DFT results

ωB97M-V//ωB97X-D3(BJ) predicts that gaseous CuH(dmap)⁻ (anion of: (1-dimethylamino-2-propoxo)hydridocopper) has a multiplicity of the most stable spin state of 1. ωB97M-V//r2SCAN+rVV10 predicts that the reaction aniline → NHPh* + H* (by N-H scission, opening one of the surface's Si-Si bonds) on H-terminated Si(110) (one H per top-layer Si atom) (1.25 nm² periodic slab model) (remark: r2SCAN+rVV10 missed its lab check on barriers) has an energy barrier with respect to the adsorbed state of 1.70 eV and a transition-state energy relative to the separated reactants of 1.12 eV. LAK on r2SCAN geometries gives a Zn atom (with a share of the trapped electrons; neighbours O at 2.05, 2.14 and 2.14 Å; nearest metal Ga at 2.46 Å; 2.31 Å from the defect) at interstitial H (charge -1; as a hydroxyl; nearest metals Ga at 2.3 Å, Zn at 2.3 Å, Zn at 2.4 Å, Zn at 2.6 Å and Zn at 2.7 Å) in amorphous GaZnO_x (Ga/Zn = 1/2) (remark: such values missed their lab check; a learned potential made the glass; metals trap two of the electrons, and in HSE06 such forms are almost never as stable as charge +1; includes a lasting rearrangement of the glass) a C_Q (e²qQ/h) of ⁶⁷Zn of -26.9 MHz and a η (EFG) of 0.55. binary-encounter-Bethe (BEB) theory on Hartree-Fock orbitals with an ωB97M-V threshold gives gaseous Mg(SiH3)2 (name: bis(silyl)magnesium) (remark: not checked against measurements) a total electron-impact ionization cross section at 70 eV of 12.5 Å², a total electron-impact ionization cross section at 100 eV of 11.3 Å², a total electron-impact ionization cross section at 200 eV of 8.04 Å², a total electron-impact ionization cross section at 500 eV of 4.34 Å² and a total electron-impact ionization cross section at 1000 eV of 2.54 Å². LAK on r2SCAN geometries predicts that SiGe (F-43m) with Al on 0.926% of the Si sites (2.2×10²⁰ cm⁻³) (ordered alloy, periodic array of neutral dopants, at the undoped r2SCAN lattice, no spin-orbit coupling) (remark: not checked against measurements) has a Fermi level position below the valence band maximum of the undoped host at the same hole concentration with a jellium background of 0.134 eV. PBE0-D3(BJ)/SMD//B3LYP-D4 predicts that aqueous Ge-Si scission with F⁻ as the etching species (Ge(SiH$_3$)$_2$(OH)-SiH$_3$ cluster for SiGe) (3 additional explicit water molecules, 1 M etchant, associative mechanism) (remark: this method missed its lab check; no saddle was found, so a constrained structure stands in for it) has a Gibbs free energy of the first transition state (Ge-F bond formation) relative to the separated reactants at 25 °C of 68.6 kJ/mol. HSE06 on r2SCAN geometries gives an In atom (with a share of the trapped electrons; neighbours O at 2.21, 2.24 and 2.26 Å; nearest metal Zn at 2.76 Å; 3.15 Å from the defect) at interstitial H (charge -1; as a hydroxyl; nearest metals In at 2.6 Å, Zn at 2.7 Å, In at 2.7 Å, Ga at 3.0 Å and Ga at 3.1 Å) in amorphous InGaZnO4 of low density (4.75 g/cm³) (remark: such values missed their lab check, which had only other elements; a learned potential made the glass; metals trap two of the electrons, and in HSE06 such forms are almost never as stable as charge +1) a ¹¹⁵In nuclear quadrupole coupling constant (C_Q) of -392 MHz and a η (EFG) of 0.77. ωB97M-V//ωB97X-D3(BJ) predicts that the gas-phase dissociative electron attachment e⁻ + Al(MeCp) → Al + MeCp⁻ (remark: not checked against measurements) has a thermodynamic threshold energy at 0 K of 2.40 eV. r2SCAN+rVV10 gives the ligand transfer O* + TiF4 → O-TiF3* + F*, which hands F to a top Si atom (originally bonded to 4 O) on a-SiO$_2$ carrying 1.4 free OH nm⁻² (in-plane supercell area: 1.45 nm2) (remark: one patch of a glass that a learned potential made; the site is in a strained three-membered ring; the surface is metastable, as it has a lower form) a r(F–Si) for the newly formed bond, product of 1.58 Å and a r(Ti–O) for the newly formed bond, product of 1.80 Å. HSE06//r2SCAN+rVV10 predicts that initially clean rutile TiO$_2$(110) with 1.7 O atoms per nm² each replaced by 2 F atoms (in-plane supercell area: 1.15 nm2) (remark: a rebuilt layer, which a real surface needn't reach; sensitive to the slab's thickness) has an E$_{HOMO}$ of the slab's top half (vs. vacuum level) of -9.11 eV and a conduction band minimum of the slab's upper half relative to vacuum of -5.39 eV. HSE06 predicts that defect complex of Mg_In and H near the interface of amorphous Al$_2$O$_3$ on amorphous In$_3$GaZn$_2$O$_8$ (depth in a-In$_3$GaZn$_2$O$_8$ = 2.4 Å, relative to interface 1) (remark: one site in one model; one charge is only metastable; this method missed its lab check) has a Fermi level above the amorphous In$_3$GaZn$_2$O$_8$ VBM at which charge states 0 and -2 have equal formation energy of 3.90 eV. RPBE ΔSCF on r2SCAN+rVV10 geometries predicts that a C atom (bonded to 3 H and C; 2.4 Å above the adsorbate-free surface's top heavy atom) of intact adsorbed Si(OEt)4 on Ru(0001), with a quarter layer of O in hcp hollows (2×2) (coverage 0.99 per nm²) (remark: not checked against measurements; the hole is probably overscreened in this small cell) has a core-level C 1s binding-energy shift (relative to C bonded to 3 H and C in gaseous Si(OEt)4, after adding the adsorbate-free surface's work function) of -0.47 eV. r2SCAN + T-matrix and Boltzmann transport predicts that an Al-on-B substitution in zinc-blende BP (F$\bar{4}$3m, cubic) (neutral, defect concentration 1 × 10²⁰ cm⁻³) (remark: this method missed its lab check) has a κ$_L$ (300 K, defect mass perturbation only) of 367 W/m-K and a lattice thermal conductivity at 300 K with defect scattering from force-constant changes only of 265 W/m-K. PBEsol gives layered hexagonal (held flat) AlN with Mg on 4.17% of the cation sites and Hf on 4.17% of the cation sites (stress-free, one quasi-random Al44Mg2Hf2N48 cell) (remark: not checked against measurements) a ΔE relative to wurtzite of 148.6 meV per formula unit. r2SCAN + T-matrix and Boltzmann transport gives a Li-on-Al substitution in B3 AlAs (defects of charge -2 at 1 × 10²⁰ cm⁻³, no scattering by free electrons or holes) (remark: this method missed its lab check on dopants that give free carriers; the defect's scattering is probably a little low; the change in the bonds probably reaches beyond the atoms calculated) a relative lowering of the 300 K lattice thermal conductivity of 61 % and an increase in thermal resistivity at 300 K of 15 m K/kW. transition-state theory on r2SCAN-D4//PBE0-D3(BJ) predicts that the gas-phase reaction SiH3(NHiPr) → SiH4 + HN=CMe2 (remark: not checked against measurements) has a log10 k∞ (s⁻¹) at 200 °C of -18.4, a log10 k∞ (s⁻¹) at 300 °C of -12.9 and a log10 k∞ (s⁻¹) at 400 °C of -9.0. HSE06 gives a N interstitial in MgAl$_2$O$_4$ spinel (remark: a lower state may be missing; a further charge may be stable; this method missed its lab check) a highest stable defect charge state of 3 e and a lowest stable net charge of -3 e. ωB97M-V with measured sublimation enthalpies and rev-vdW-DF2's formation energy of the solid predicts that the reaction 2 Ni(Me-amd)2(g) + SiH2Cl2(g) → Ni2Si(s) + 3 HMe-amd(g) + CH3NCCH2(g) + HCN(g) + 2 HCl(g) (HMe-amd: N,N'-dimethylacetamidine, Me-amd: N,N'-dimethylacetamidinate) (remark: this method missed its lab check) has a heat of reaction at 298 K (ΔH) of 0.01 eV. r2SCAN-D4//ωB97X-D3(BJ) gives the reaction Nb(N(CH$_3$)$_2$)5(g) + SiH$_4$(g) → Nb(N(CH$_3$)$_2$)4(SiH$_3$)(g) + HN(CH$_3$)$_2$(g) (remark: not checked against measurements) a ΔH‡(298 K) relative to separated reactants on the singlet surface of 110.7 kJ/mol. HSE06 gives an Os-on-Hf substitution in baddeleyite-type HfO$_2$ (total magnetic moment 2 μB for q = +2 and 3 μB for q = +1) (remark: a lower electronic state was found; the carrier changes its orbital on the way; the host also self-traps holes; such barriers missed their lab check, and real ones can be far lower) a Marcus hole-capture barrier, q = +1 of 0.01 eV. HISS predicts that nitrogen substituting for oxygen in amorphous indium gallium zinc oxide (In:Ga:Zn = 4:1:1) (O site, original bond lengths 1.98 Å (Ga) and 2.11, 2.23, 2.43 Å (In), Fermi energy at the CBM, relative to ½N$_2$ and ½O$_2$) (remark: a learned potential made the glass; not checked against measurements, and a related check on crystals missed; a single hole may be bound too weakly; one site in one model) has a formation energy of the defect in the 0 charge state of 5.29 eV. rev-vdW-DF2 gives CH$_3$CH(CH$_3$)NC(CH$_3$)N* on Al-terminated θ-CuAl$_2$(001) (remark: this method missed its lab check) a ΔE$_f$ (vs. CH$_4$(g), NH$_3$(g), H$_2$(g)) of 2.48 eV. TASK predicts that interstitial H near the interface of SiO2 on Si(110) (0.0 Å into the Si from interface 2, bonded to 1 O at charge +1, bonded to 1 Si at charge -1) (remark: one site in one model; a metastable level in HSE06; a charge may be bound only by the small cell; the same calculation in HSE06 missed its lab check) has a (0/-1) charge transition level above the Si VBM of 0.28 eV. HSE06+rVV10 on r2SCAN+rVV10 geometries gives Li adatom on free-standing 1H-MoSe$_2$ monolayer with a Mo monovacancy (remark: the same calculation in r2SCAN+rVV10 missed its lab check) a binding energy at the most stable site, relative to the free atom (positive = bound) of 4.09 eV and an energy of the lowest-energy site referenced to the adatom on the pristine sheet of -2.46 eV. transition-state theory on ωB97M-V//PBE0-D3(BJ) predicts that the gas-phase reaction Sn(nPr)Cl3 → SnHCl3 + propene (remark: not checked against measurements) has a log10 k∞ (s⁻¹) at 200 °C of -19.1, a log10 k∞ (s⁻¹) at 300 °C of -13.4 and a log10 k∞ (s⁻¹) at 400 °C of -9.4. binary-encounter-Bethe (BEB) theory on Hartree-Fock orbitals with an ωB97M-V threshold predicts that gaseous ReI (name: rhenium monoiodide) (remark: not checked against measurements; Hartree-Fock's electronic state may differ from DFT's; a ground state's spin is unsure) has a total electron-impact ionization cross section at 50 eV of 11.0 Å², a total electron-impact ionization cross section at 70 eV of 10.8 Å², a total electron-impact ionization cross section at 100 eV of 9.97 Å², a total electron-impact ionization cross section at 200 eV of 7.43 Å², a total electron-impact ionization cross section at 500 eV of 4.18 Å² and a total electron-impact ionization cross section at 1000 eV of 2.50 Å². scalar-relativistic CCSD(T) predicts that an isolated pair of neutral Se and Pb atoms (lowest electronic state found, relative to the separate atoms) (remark: not checked against measurements; lacks spin-orbit coupling, which matters here) has an interaction potential at an internuclear distance of 1.8 Å of 3.492 eV, an interaction potential at an internuclear distance of 2 Å of -1.706 eV and an interaction potential at an internuclear distance of 2.2 Å of -3.746 eV. ωB97M-V//ωB97X-D3(BJ) predicts that the breakup of the free negative ion RhH(CO)$_3$⁻ into Rh(CO)$_3$⁻ and H fragments (remark: not checked against measurements) has a 0 K dissociation energy of 1.91 eV. r2SCAN-D4//ωB97X-D3(BJ) predicts that the gas-phase dissociative electron attachment e⁻ + Mo(MeCp)(CO)(NO) → Mo(MeCp)(NO)⁻ + CO (remark: not checked against measurements; the double hybrid and the other functionals disagree) has a thermodynamic threshold energy at 0 K of 1.08 eV. ωB97M-V//PBE0-D3(BJ) predicts that the gas-phase reaction [Ga(NEt2)3]2 → 2 Ga(NEt2)3 (remark: not checked against measurements) has a heat of dissociation at 298 K of 159.9 kJ/mol, a Gibbs free energy change of the reaction at 298 K and 1 bar of 80 kJ/mol, a Gibbs free energy change of the reaction at 500 K and 1 bar of 29 kJ/mol and a Gibbs free energy change of the reaction at 700 K and 1 bar of -18 kJ/mol. ωB97M-V/SMD//B3LYP-D4 gives In–O bond cleavage in In(OH)F(H$_2$O)-OIn(OH)$_2$(H$_2$O) (a cluster model of In$_2$O$_3$) by OH⁻ in aqueous solution (hydrolysis in 1 M etchant with 3 extra explicit solvent waters) (remark: this method missed its lab check; the metal has fewer neighbors than in many solids, so may react far more easily than its film; the metal may hold too few waters; ωB97M-V's barriers on metals are below measured ones; forms with a further bridge, which can be much lower, were left out) a Gibbs energy of activation at 25 °C taken as the largest increase from the reactants or any preceding minimum of 35.3 kJ/mol and a per-bond log10 TST rate (rate in s⁻¹) for 1 M etchant at T = 25 °C of 6.6. ωB97M-V//ωB97X-D3(BJ) predicts that the gas-phase ion-pair formation e⁻ + HfCl3(OPh) → HfCl3⁺ + OPh⁻ + e⁻ (remark: not checked against measurements) has a thermodynamic threshold energy at 0 K of 10.17 eV.